Simulation summary

PBEsol on HSE06 bands with spin–orbit coupling run on GaScN2 (P3m1), -4.5% [1-100] uniaxial strain finished: isotropically averaged electron mobility μ_e at 300 K = 857.9 cm²/(V s), electron mobility parallel to the applied stress at 300 K = 989.6 cm²/(V s), average μ_e perpendicular to the stress direction at T = 300 K = 792.1 cm²/(V s), p-type carrier mobility at 300 K (orientational average) = 38.66 cm²/(V s), longitudinal hole mobility μ_h (along the stress, T = 300 K) = 83.22 cm²/(V s), mean transverse hole mobility μ_h (⊥ loading axis, T = 300 K) = 16.38 cm²/(V s)
DFT (PBEsol) run on ZnPdRuY2 (Imm2) finished: Θ_D (elastic) = 269.5 K
hybrid DFT (HSE06) run on V5Hf (P-3m1) finished: DOS near E_F (about ±0.2 eV) = 0.986 states/eV per atom
DFT (r2SCAN) run on La2CaTe3 (P-3m1), +3.6% [0001]/[1-100] shear strain finished: mean distance to the closest neighbouring atom = 3.135 Å, shortest La–neighbor distance in the first coordination shell = 3.151 Å, distance from lanthanum to the furthest atom in its first coordination sphere = 3.347 Å
r2SCAN+D3(BJ) run on BiSbS2F2 (Pmn21) finished: D_calc = 6.409 g/cm3, mean distance to the closest neighbouring atom = 2.430 Å, lattice constant a = 3.847 Å, cell parameter along the b axis = 6.760 Å, cell length c = 8.626 Å, avg. distance from Bi to its 6 NNs = 2.608 Å
SevenNet-0 (machine-learned potential) run on infinite-layer CuCaO2, -1% [100] uniaxial strain finished: lowest optical phonon frequency at Γ (imaginary shown as negative) = 107.7 cm⁻¹
optB86b-vdW run on V2MoW (Pmmm) finished: DOS near E_F (about ±0.4 eV) = 0.938 states/eV per atom
PET-MAD-S 1.6 (machine-learned potential) run on Cd3Be2SeS4 (Cm) finished: lowest optical phonon frequency at Γ (imaginary shown as negative) = 41.81 cm⁻¹
hybrid DFT (HSE06) run on RbSnH (P21/m) finished: calculated band gap E_g = 0.96 eV
DFT (PBEsol) run on Al3Ru4Mo (P4/mmm) finished: enthalpy of formation = -0.55 eV per atom
HSE06+D3 run on PtN2O2 (R-3m) (remark: without LO-TO splitting) finished: highest phonon wavenumber at q = 0 (without LO–TO splitting) = 2565 cm⁻¹
DFT (PBEsol) run on Rb3Cs3H3Br2Cl (Cm) finished: electron effective mass m* = 0.48 m0
DFT (r2SCAN) run on AlIn2Y2N5 (R-3m) finished: lowest optical phonon frequency at Γ (imaginary shown as negative) = 77.72 cm⁻¹
DFT (r2SCAN) run on L12 AgPt3 finished: lowest optical phonon frequency at Γ (imaginary shown as negative) = 120.9 cm⁻¹, dimensionless electron–phonon coupling λ_el-ph = 0.410, electron MFP at 300 K = 10.68 nm
HISS+SOC run on La4NAsSb2 (P2/m) finished: mean atomic volume = 29.2 Å³/atom
HSE12s run on Cu3VY2 (R-3m), cell parameters taken from Y2VIr3 finished: magnetic moment = 0.66 μ_B/atom